Compound; Symmetry; Case; Functional; Remark; Result
a-Al2O3/a-In3GaZn2O8 stack; -; "O atom (bonded to 1 Al at 1.73 Å, 1 Zn at 1.94 Å and 1 In at 2.06 Å; 2.8 Å from the defect's centre; 0.2 Å into the amorphous In3GaZn2O8 from the interface) at an O vacancy with added H (charge +1; 0.8 Å into the amorphous In3GaZn2O8 from the interface) in a stack"; r²SCAN ΔSCF on HSE06 geometries; "atoms' shifts narrowly missed their lab check; one small model of the interface"; core-level O 1s binding-energy shift (relative to the mean line inside the amorphous In3GaZn2O8 without the defect) 0.95 eV
hydroxylated hexagonal La2O3(0001), with 10.0 OH per nm²; -; band of the O-H stretch of weakly hydrogen-bonded OH bonded to Hf and two La (one mode per cell) at the reacting site after the step O-HfCl3* + H2O → O-HfCl2(OH)* + HCl (earlier: HfCl4 binds at O-H and loses Cl as HCl), 1.2 nm² cell; r²SCAN+rVV10; "not checked against measurements; one of several forms of this termination; the product may have lower forms"; infrared intensity (per cell, field normal to the surface) 7.4 km/mol
low quartz (silica); -; C substituting for Si adjacent to a H interstitial (C(Si)–H(i)), overall spin moment 1 μB when the defect charge is 0, 0 μB when it is -1, metastable arrangement when it is -1; DD-r²SCAN; "it has rearranged away from the named sites; one charge is never the lowest (negative U); such values missed their lab check"; emission width at 0 K (hole capture at charge -1) 0.79 eV
a single Mo adatom at an A step (with a square microfacet) of Al(111); -; -; transition-state theory on r²SCAN+rVV10; "this method missed its lab check on barriers; the adatom is metastable, as it's lower once it enters or rearranges the surface"; "rate per path of hopping along the step's foot (25 °C) 110 s⁻¹; rate per path of hopping along the step's foot (100 °C) 15000 s⁻¹; rate per path of hopping along the step's foot (250 °C) 4.2e+06 s⁻¹; rate per path of hopping along the step's foot (400 °C) 9.6e+07 s⁻¹"
bare α-Al2O3(0001); -; "surface O atom (bonded to 5 Al; 2.2 Å below the adsorbate-free surface's top heavy atom; one of 2 alike) beside reacted SF4 (split into F3S (on O) and F (on Al)), coverage 0.73 per nm²"; r²SCAN+rVV10; other products may be lower; "shortest bond length O-Al 1.87 Å; longest bond length O-Al 2.17 Å"
amorphous In2O3; -; "O atom (bonded to 4 In; 1.70 Å from the defect) at an O vacancy (charge +2; the missing O was bonded to 3 In; nearest metals In at 2.0 Å, In at 2.1 Å, In at 2.2 Å, In at 3.4 Å and In at 3.6 Å)"; LAK on r²SCAN geometries; "such values missed their lab check; a learned potential made the glass"; quadrupole coupling C_Q of ¹⁷O -2.56 MHz
Pd2Si (palladium silicide); P-62m, hexagonal; C interstitial (C(i)), most stable position, C coordination: 2 Si + 3 Pd, C precursor: CH4, by-product: H2; PBEsol on rescaled r²SCAN geometries; not checked against measurements; "solution energy (without zero-point energy) 3.89 eV; solution energy (with zero-point energy from r2SCAN) 3.33 eV"
RuAl (ruthenium aluminide); Pm-3m, cubic; O interstitial adjacent to a Ru vacancy defect (O(i)–Vac(Ru)), in a hole beside the vacant site; GGA-PBEsol; "not checked against measurements; a lower pair with a displaced host atom isn't counted"; "formation energy relative to that of O's most stable site (extreme Ru-rich limit, where a native defect costs no energy) 1.27 eV; formation energy relative to that of O's most stable site (extreme Al-rich limit, where a native defect costs no energy) 0.13 eV; formation energy relative to that of O's most stable site (chemical potentials midway between their two extremes) 0.70 eV"
gas-phase ligand-exchange reaction GaH2F + SiH4 → GaH3 + SiH3F; -; -; transition-state theory with Eckart tunneling on PBE0-D3(BJ)//ωB97X-D3(BJ); not checked against measurements; "log10 of the rate constant in cm³ molecule⁻¹ s⁻¹ (100 °C, high-pressure limit) -15.7; log10 of the rate constant in cm³ molecule⁻¹ s⁻¹ (200 °C, high-pressure limit) -15.1; log10 of the rate constant in cm³ molecule⁻¹ s⁻¹ (300 °C, high-pressure limit) -14.6; log10 of the rate constant in cm³ molecule⁻¹ s⁻¹ (400 °C, high-pressure limit) -14.3"
one Se atom on free-standing monolayer h-BN with a vacancy cluster of one B and its three nearest neighbours; -; -; rev-vdW-DF2 on r²SCAN+rVV10 geometries; "r2SCAN+rVV10 missed the one such barrier measured; bonds of the sheet break open; only between two bound sites, not for getting free; leaving the opening costs more; partly strain, at r2SCAN+rVV10's lattice constant"; barrier to pass through the sheet from where it lands 1.12 eV
GaN (gallium nitride); -; Ca substituting for Ga adjacent to In substituting for Ga (Ca(Ga)–In(Ga)), charge 0, spin 1/2, about C1 symmetry, nucleus: In with 4 N at 2.07 to 2.12 Å, part of the defect, 4.89 Å from the atom with the most spin; HSE; the isotropic part lacks core polarization; "isotropic ¹¹⁵In hyperfine coupling a -1.53 MHz; axial ¹¹⁵In hyperfine coupling b (A∥ = a + 2b) 0.12 MHz"
an O vacancy near the interface of SiO2 on Si0.75Ge0.25(110) strained to Si; -; 0.1 Å into the Si0.75Ge0.25 from interface 1, total charge +1, reaction: Si-H-Si → Si-Si + H on a nearby anion; r²SCAN + harmonic transition-state theory; "one path at one site in one model; the products have a lower arrangement; only H's modes are counted; no tunnelling; not checked against measurements"; "kinetic isotope effect on the reverse rate, hydrogen over deuterium (at 125 °C) 4.9; kinetic isotope effect on the reverse rate, hydrogen over deuterium (at 400 °C) 2.6"
non-polar Pbcn phase of Hf0.5Zr0.5O2 with 6.25% of the cations replaced by Al and 6.25% by Ta; -; epitaxially strained to the (001) plane of the polar phase at 0% biaxial strain, in its own lowest-energy orientation, single Hf14Zr14Al2Ta2O64 SQS; HSE06 on r²SCAN+rVV10 geometries; not checked against measurements; calculated band gap (counting any defect levels) 5.58 eV
4H-silicon carbide; P63mc, hexagonal; Mg substituting for Si adjacent to N substituting for C (Mg(Si)–N(C)), global-minimum configuration found for each charge state; DD-r²SCAN; not checked against measurements; "lowest principal value of the elastic dipole (positive if it expands the crystal) (charge 0) 2.5 eV; middle principal value of the elastic dipole (positive if it expands the crystal) (charge 0) 5.5 eV; highest principal value of the elastic dipole (positive if it expands the crystal) (charge 0) 10.5 eV"
amorphous oxide of Ga and Zn in the atomic ratio 5:1; -; O atom (bonded to 3 Ga at 1.87 to 1.92 Å) (the lower in coupling of 2 such), defect-free, melt-quenched sample 5; r²SCAN with semicore states; "such values missed their lab check; a learned potential made the glass"; quadrupole coupling C_Q of ¹⁷O 5.28 MHz
amorphous In-Zn oxide (In:Zn = 1:5); -; 78 O atoms, defect-free, quenched sample 6; r²SCAN with semicore states; "such values missed their lab check; a learned potential made the glass"; "mean size of the quadrupole coupling C_Q of ¹⁷O (over all) 2.54 MHz; mean size of the quadrupole coupling C_Q of ¹⁷O (over the 8 bonded to 3 metals) 3.51 MHz; mean size of the quadrupole coupling C_Q of ¹⁷O (over the 69 bonded to 4 metals) 2.44 MHz"